Q: What does DFT (PBEsol) give for BaPbZr2O6 (space group I4mm) (-0.8% (001) biaxial strain)?
A: The hole conductivity effective mass (directional harmonic mean) is 1.008 mₑ, the strain energy per atom is 1.910 meV atom⁻¹ and the mean in-plane normal stress in the tension-positive convention is -2.324 GPa.

Task: estimate the DFT (PBE) result for rutile tin dioxide (+0.8% (001) biaxial strain).
Answer: hole conductivity effective mass (directional harmonic mean) 1.488 mₑ, strain energy per atom 1.302 meV atom⁻¹ and mean in-plane normal stress in the tension-positive convention 2.032 GPa

Q: What does DFT (PBEsol) give for Cd6SeTe5 (space group P3m1)?
A: The hole conductivity effective mass (directional harmonic mean) is 0.137 mₑ.

Task: estimate the DFT (PBE) result for antifluorite beryllium carbide (uniaxial [111] strain of -2.25%).
Answer: hole conductivity effective mass (directional harmonic mean) 0.297 mₑ

Q: What does DFT (LDA) give for Sn2ZrS5Se (space group P3m1)?
A: The hole conductivity effective mass (directional harmonic mean) is 0.582 mₑ.

Task: estimate the DFT (PBEsol) result for Ga3AlN4 (space group Pm) (+1.5% shear strain between [010] and [001]).
Answer: hole conductivity effective mass (directional harmonic mean) 0.584 mₑ, strain energy per atom 0.872 meV atom⁻¹ and shear stress τ 1.673 GPa

Task: estimate the DFT (PBEsol) result for GeHf2O6 (space group C222) (at 2 GPa) (remark: doubtful).
Answer: hole conductivity effective mass (directional harmonic mean) 2.916 mₑ

Task: estimate the DFT (r2SCAN) result for Ba3Ti2ZrO9 (space group Cmmm) (-0.8% (001) biaxial strain) (remark: doubtful).
Answer: hole conductivity effective mass (directional harmonic mean) 1.302 mₑ

Q: What does DFT (r2SCAN) give for sodium hexafluoroarsenate (space group R-3) (remark: doubtful)?
A: The hole conductivity effective mass (directional harmonic mean) is 5.372 mₑ.

Q: What does DFT (PBE) give for Mg2SnSiO6 (space group R3) (+3% biaxial strain in (0001), no Poisson relaxation) (remark: doubtful)?
A: The hole conductivity effective mass (directional harmonic mean) is 2.560 mₑ.

Q: What does DFT (PBEsol) give for TiSi3O8 (space group P3m1)?
A: The hole conductivity effective mass (directional harmonic mean) is 1.479 mₑ.

Q: What does r2SCAN+D3(BJ) give for RbAu3O2 (space group P-3m1)?
A: The hole conductivity effective mass (directional harmonic mean) is 0.655 mₑ.